DFT results

crystal & space group & functional & density [g/cm³] & energy above competing phases [meV/atom] & cohesive energy [eV/atom] & states at Fermi level [per eV per atom] \\
\hline
orthorhombic Au15Ag20Ti & Pmm2, orthorhombic & r²SCAN & 13.70 & 46 & 3.21 & 0.29 \\